{"formula": "Ru2HfSi", "sg": "Fm-3m", "xc": "GGA-PBE", "E_f [eV per atom]": -0.75}
{"formula": "scheelite-type HfGeO4", "xc": "HSE06 hybrid DFT", "E_f [eV per atom]": -2.68}
{"formula": "RbNiFeF6", "sg": "P-6m2", "xc": "r2SCAN meta-GGA", "E_f [eV per atom]": -2.55}
{"formula": "Rb2HgF4", "sg": "R3m", "xc": "HSE06 hybrid DFT", "E_f [eV per atom]": -2.24}
{"formula": "BaNi2CoO6", "sg": "P312", "xc": "r2SCAN meta-GGA", "E_f [eV per atom]": -1.57}
{"formula": "BaTiN2", "sg": "P4/nmm", "xc": "r²SCAN+rVV10", "E_f [eV per atom]": -1.60}
{"formula": "Sc4AlAs", "sg": "I422", "xc": "r2SCAN meta-GGA", "E_f [eV per atom]": -0.62}
{"formula": "Ca2Ru3B5", "sg": "C2", "xc": "GGA-PBE", "E_f [eV per atom]": -0.39}
{"formula": "RbBa2Br5", "sg": "P21/c", "xc": "HSEsol", "E_f [eV per atom]": -2.33}
{"formula": "In(OH)3", "sg": "R3c", "measured": "In(OH)3 (Im-3): formation enthalpy = -895 kJ/mol, or -1.33 eV/atom (298 K)", "xc": "r2SCAN meta-GGA", "E_f [eV per atom]": -1.33}
{"formula": "Na4Co3O8", "sg": "P1", "xc": "r²SCAN+U", "E_f [eV per atom]": -1.20}
{"formula": "Ce3SiCl2", "sg": "Immm", "xc": "r2SCAN meta-GGA", "E_f [eV per atom]": -1.52}
{"formula": "Ba2AgIO6", "sg": "Fm-3m", "xc": "r²SCAN+rVV10", "E_f [eV per atom]": -1.73}
{"formula": "MnGa2", "sg": "P4/mmm", "xc": "r2SCAN meta-GGA", "E_f [eV per atom]": -0.16}
{"formula": "Ca2BN2Br", "sg": "R-3m", "xc": "HSE06 hybrid DFT", "E_f [eV per atom]": -1.50}
{"formula": "MnFe(PO4)2", "sg": "Pmc21", "xc": "r²SCAN+U", "E_f [eV per atom]": -2.26}
{"formula": "ordered K0.5Na2.5Bi", "sg": "I41/amd", "xc": "r²SCAN+rVV10", "E_f [eV per atom]": -0.51}
{"formula": "MnGa3O6", "sg": "P-1", "xc": "GGA-PBE", "E_f [eV per atom]": -1.75}
{"formula": "MnGe4Te5", "sg": "Pmn21", "xc": "r2SCAN meta-GGA", "E_f [eV per atom]": -0.13}
{"formula": "NbAl4", "sg": "I4/m", "xc": "r2SCAN meta-GGA", "E_f [eV per atom]": -0.26}
{"formula": "Ni(OH)2", "sg": "Pmn21", "measured": "Ni(OH)2 (P-3m1): formation enthalpy = -129.1 kcal/mol (298 K, EMF and calorimetry)", "xc": "r2SCAN meta-GGA", "E_f [eV per atom]": -1.06}
{"formula": "NiCoO(PO4)", "sg": "C2/c", "xc": "r²SCAN+U", "E_f [eV per atom]": -1.78}
{"formula": "Gd(NH2)3", "sg": "R-3c", "xc": "r²SCAN+rVV10", "E_f [eV per atom]": -0.66}
{"formula": "K2NaScSb2", "sg": "Ibam", "xc": "r2SCAN meta-GGA", "E_f [eV per atom]": -0.83}
{"formula": "P2O2F4", "sg": "P1", "xc": "r²SCAN+D4", "E_f [eV per atom]": -2.42}
{"formula": "Ba8Sr5Au4Si2", "sg": "Immm", "xc": "GGA-PBE", "E_f [eV per atom]": -0.40}
{"formula": "V3Ir5", "sg": "Amm2", "xc": "GGA-PBE", "E_f [eV per atom]": -0.50}
{"formula": "Cs2Po", "sg": "Pnma", "xc": "optB86b-vdW", "E_f [eV per atom]": -1.00}
{"formula": "Li2Nb3B4O3", "sg": "P-3m1", "xc": "GGA-PBE", "E_f [eV per atom]": -1.39}
{"formula": "Sr5Pb2S2I10", "sg": "P3m1", "xc": "r²SCAN+rVV10", "E_f [eV per atom]": -1.64}
{"formula": "Lu4RhCd", "sg": "F-43m", "xc": "r2SCAN meta-GGA", "E_f [eV per atom]": -0.52}
{"formula": "DyNiGe2", "sg": "Immm", "xc": "GGA-PBE", "E_f [eV per atom]": -0.70}